DFT results

Within r²SCAN+rVV10, bismuth selenide (Bi2Se3) (space group No. 15) is found to have a density ρ of 7.10 g cm⁻³, a ΔE vs. competing phases of 68 meV/atom and a cohesive energy E_c of 3.01 eV per atom. Measurements on Bi2Se3 (R-3m) find a cohesive energy of 2.62 eV per atom (heats of formation). Measurements on Bi2Se3 (paraguanajuatite, R-3m) find a density of 7.68 g/cm³ (single crystal).

Within DFT (r2SCAN), PmTaO4 (space group No. 15) is found to have a V/N of 13 Å^3/atom.

defect stannite zinc indium selenide was studied in r²SCAN+rVV10, where its heat of formation equals -0.7 eV per atom.

Within DFT (r2SCAN), CoRuAl2 (space group No. 225) is found to have a V/N of 12 Å^3/atom.

Within DFT (r2SCAN), CaCo2Ga9 (space group No. 191) is found to have a density ρ of 6.50 g cm⁻³, a ΔE vs. competing phases of 14 meV/atom, a cohesive energy E_c of 3.37 eV per atom and a DOS(E_F) of 0.15 per eV per atom.

Ga2Sb2Te5 (space group P-3m1) was studied in r²SCAN+rVV10, where its density ρ equals 5.90 g cm⁻³, its ΔE vs. competing phases equals 14 meV/atom and its cohesive energy E_c equals 2.93 eV per atom.

Within hybrid DFT (HSE06), Hg2GeSe2S2 (space group C2) is found to have a theoretical band gap E_g of 1.4 eV.

Pb4HgTe5 (space group No. 87) was studied in r²SCAN+rVV10, where its V/N equals 33 Å^3/atom.

CaIn7Sn (space group No. 42) was studied in DFT (r2SCAN), where its magnetization M equals 0.0 μB per atom.

SrPd (space group Pm-3m) (wavelength: 633, thickness: 10) was studied in PBE, from the optical spectrum, where its free-carrier plasma energy equals 3.30 eV.

Cs3LaF6 (space group No. 148) was studied in DFT (r2SCAN), where its optical permittivity ε_opt equals 2.12, its frequency of the lowest-lying optical mode equals 41 cm-1 and its highest phonon frequency equals 426 cm-1.

SnAs (space group I4mm) was studied in DFT (r2SCAN), where its logarithmic average phonon frequency ω_log in r2SCAN equals 12.5 meV, its London magnetic penetration depth of the defect-free crystal from r2SCAN equals 32 nm, its intrinsic coherence length ξ_0 from r²SCAN equals 7229 nm and its electron–phonon coupling constant times mean square phonon energy in r2SCAN equals 85 meV².